Simulation summary

- Ca and Ti co-doped wurtzite Al₀.₇₅Sc₀.₂₅N (8.33% and 8.33% of cation sites, respectively), unstressed, one Al₂₈Sc₁₂Ti₄Ca₄N₄₈ SQS, +P to −P along the lowest unconstrained path located, 48 f.u. switched: DFT-r2SCAN (remark: not checked against measurements) transition-state energy for polarization switching, relative to the initial polar state 59.2 meV per formula unit
- wurtzite AlN with B on 4.17% of the cation sites and Y on 4.17% of the cation sites, stress-free, one quasi-random Al44B2Y2N48 cell, lowest unconstrained path found for polarization reversal in 48 formula units: DFT (LDA) (remark: not checked against measurements) transition-state energy for polarization switching, relative to the initial polar state 79.2 meV per formula unit
- polar o-phase of Hf₀.₅Zr₀.₅O₂ (Pca2₁), -1% biaxially strained (011) film, disorder represented by a single Hf₁₆Zr₁₆O₆₄ SQS, concerted polarization flip along the tetragonal pathway: DFT-r2SCAN (remark: not checked against measurements) transition-state energy for polarization switching, relative to the initial polar state 60.3 meV per formula unit, spontaneous polarisation along c, taken as half the switched charge 54.4 μC/cm2
- Sr and Si co-doped wurtzite GaN (25% and 25% of cation sites, respectively), σ = 0, Ga₂₄Sr₁₂Si₁₂N₄₈ SQS (one configuration), homogeneous P reversal, wurtzite → h-BN-like → inverted wurtzite: DFT-r2SCAN (remark: not checked against measurements) transition-state energy for polarization switching, relative to the initial polar state 359.8 meV per formula unit, reaction energy of polarization switching, E_final − E_initial, without dopant rearrangement 20.6 meV per formula unit, spontaneous polarisation along c, taken as half the switched charge 119.3 μC/cm2
- HfO₂:(Y,V) in the polar Pca2₁ phase, on 3.12% and 3.12% of cation sites respectively, stress-free, single Hf₃₀YVO₆₄ special quasirandom structure, collective polarization reversal through the Pbcm intermediate with oxygen crossing the cation planes: DFT (LDA) (remark: not checked against measurements) transition-state energy for polarization switching, relative to the initial polar state 148.2 meV per formula unit, reaction energy of polarization switching, E_final − E_initial, without dopant rearrangement -0.9 meV per formula unit, spontaneous polarisation along c, taken as half the switched charge 69.9 μC/cm2
- polar orthorhombic (Pca21) HfO2 with Mg on 6.25% of the cation sites and Mo on 6.25% of the cation sites, stress-free, one quasi-random Hf28Mg2Mo2O64 cell, uniform polarization reversal with the polar and spacer layers swapping roles: HSE06 on r2SCAN+rVV10 geometries (remark: not checked against measurements; may be too low, as this method's own top may lie elsewhere; another path to the same state is lower) transition-state energy for polarization switching, relative to the initial polar state 25.3 meV per formula unit
- wurtzite AlN with Mg on 8.33% of the cation sites and Si on 8.33% of the cation sites, (0001) film at +1% biaxial strain, one quasi-random Al40Mg4Si4N48 cell, uniform polarization reversal through the layered hexagonal structure: DFT (LDA) (remark: not checked against measurements) transition-state energy for polarization switching, relative to the initial polar state 312.2 meV per formula unit, reaction energy of polarization switching, E_final − E_initial, without dopant rearrangement 2.0 meV per formula unit, spontaneous polarisation along c, taken as half the switched charge 131.1 μC/cm2
- Ce-alloyed polar Pca2₁ HfO₂ with Ce on 12.5% of cation sites, (111) film, 0% biaxial strain, one Hf₂₈Ce₄O₆₄ SQS, lowest-barrier unconstrained switching path found, 32 f.u.: DFT-r2SCAN (remark: not checked against measurements) transition-state energy for polarization switching, relative to the initial polar state 55.6 meV per formula unit